Simulation summary

Calculations on AlSb (F-43m) with Te on 3.12% of the Sb sites (5.4×10²⁰ cm⁻³) (periodic array of neutral dopants, at the undoped r2SCAN+rVV10 lattice, no spin-orbit coupling) with TASK on r²SCAN geometries (remark: not checked against measurements) yield an energy of the conduction valley at L relative to the band edge (undoped host) of 0.373 eV, a change on doping in the energy of the conduction valley at L relative to the band edge of 0.014 eV, an energy of the conduction valley at Γ relative to the band edge (undoped host) of 0.956 eV and a change on doping in the energy of the conduction valley at Γ relative to the band edge of -0.025 eV.
Calculations on N-substituted ZnTe (F-43m, 3.12% N occupancy on the Te site, 5.6×10²⁰ cm⁻³) (periodic array of neutral dopants, at the undoped r2SCAN+rVV10 lattice, no spin-orbit coupling) with r²SCAN (remark: not checked against measurements) yield an energy of the conduction valley at L relative to the band edge (undoped host) of 0.355 eV and a change on doping in the energy of the conduction valley at L relative to the band edge of 0.472 eV.
Calculations on AlSb (F-43m) with Ge on 6.25% of the Sb sites (1.1×10²¹ cm⁻³) (periodic array of neutral dopants, at the undoped r2SCAN+rVV10 lattice, no spin-orbit coupling) with TASK on r²SCAN geometries (remark: not checked against measurements) yield an energy of the conduction valley at L relative to the band edge (undoped host) of 0.373 eV, a change on doping in the energy of the conduction valley at L relative to the band edge of -0.014 eV, an energy of the conduction valley at Γ relative to the band edge (undoped host) of 0.956 eV and a change on doping in the energy of the conduction valley at Γ relative to the band edge of -0.052 eV.
With LAK on r²SCAN geometries, we obtain for heavily mercury-doped GaAs (F-43m, 1.4×10²¹ dopant atoms/cm³ on 6.25% of the gallium sites) (periodic array of neutral dopants, at the undoped r2SCAN lattice, no spin-orbit coupling) (remark: not checked against measurements) an energy of the conduction valley at L relative to the band edge (undoped host) of 0.276 eV and a change on doping in the energy of the conduction valley at L relative to the band edge of 0.027 eV.
With r²SCAN, we obtain for ZnTe (F-43m) with Li on 6.25% of the Zn sites (1.1×10²¹ cm⁻³) (periodic array of neutral dopants, at the undoped r2SCAN+rVV10 lattice, no spin-orbit coupling) (remark: not checked against measurements) an energy of the conduction valley at L relative to the band edge (undoped host) of 0.355 eV and a change on doping in the energy of the conduction valley at L relative to the band edge of -0.037 eV.
Calculations on ZnTe (F-43m) with Ga on 6.25% of the Zn sites (1.1×10²¹ cm⁻³) (periodic array of neutral dopants, at the undoped r2SCAN+rVV10 lattice, no spin-orbit coupling) with TASK on r²SCAN geometries (remark: not checked against measurements) yield an energy of the conduction valley at L relative to the band edge (undoped host) of 0.263 eV.
Calculations on GaP (F-43m) with Cd on 1.56% of the Ga sites (3.9×10²⁰ cm⁻³) (periodic array of neutral dopants, at the undoped r2SCAN lattice, no spin-orbit coupling) with LAK on r²SCAN geometries (remark: not checked against measurements) yield an energy of the conduction valley at L relative to the band edge (undoped host) of 0.229 eV, a change on doping in the energy of the conduction valley at L relative to the band edge of -0.006 eV, an energy of the conduction valley at Γ relative to the band edge (undoped host) of 0.660 eV and a change on doping in the energy of the conduction valley at Γ relative to the band edge of -0.018 eV.
With TASK on r²SCAN geometries, we obtain for SiGe (F-43m) with Se on 3.12% of the Si sites (7.3×10²⁰ cm⁻³) (ordered alloy, periodic array of neutral dopants, at the undoped r2SCAN lattice, site symmetry -43m, no spin-orbit coupling) (remark: not checked against measurements; its carriers are neither clearly free nor bound) an energy of the conduction valley at L relative to the band edge (undoped host) of 0.541 eV.
Calculations on Be-substituted SiGe (F-43m, 3.12% Be occupancy on the Ge site, 7.3×10²⁰ cm⁻³) (ordered alloy, periodic array of neutral dopants, at the undoped r2SCAN lattice, no spin-orbit coupling) with r²SCAN (remark: not checked against measurements) yield an energy of the conduction valley at L relative to the band edge (undoped host) of 0.421 eV and a change on doping in the energy of the conduction valley at L relative to the band edge of 0.015 eV.
Calculations on Be-substituted GaSb (F-43m, 1.56% Be occupancy on the Ga site, 2.7×10²⁰ cm⁻³) (periodic array of neutral dopants, at the undoped r2SCAN+rVV10 lattice, no spin-orbit coupling) with LAK on r²SCAN geometries (remark: not checked against measurements) yield an energy of the conduction valley at L relative to the band edge (undoped host) of 0.129 eV, a change on doping in the energy of the conduction valley at L relative to the band edge of -0.012 eV, an energy of the conduction valley at 0.81 of the way from Γ to X relative to the band edge (undoped host) of 0.464 eV and a change on doping in the energy of the conduction valley at 0.81 of the way from Γ to X relative to the band edge of -0.015 eV.